ordered SnS1.5Te0.5, Bi on the Sn site (next to 4 S and 2 Te) in a sheet, 1 of 12 replaced / HISS / EA 6.2 eV
M-type lutetium tantalate, H on the O site (3-fold site), 12.5% H doping / HSE06 / calculated largest energy gap near the Fermi level 3.563 eV / calculated occupied-unoccupied gap 1.773 eV / net magnetic moment of the simulation cell (spin only) 1 μB / largest local magnetic moment (spin contribution) 0.658 μB